monoclinic In3GaN4 (space group Pm) was studied in DFT (PBE), where its lattice parameter along the a axis equals 6.982 Å, its b-axis lattice constant equals 3.475 Å, its unit-cell parameter c equals 10.44 Å, its crystal density equals 6.535 g/cc, its mean distance to the closest neighbouring atom equals 2.087 Å and its lattice angle β of the conventional cell equals 109.4 deg.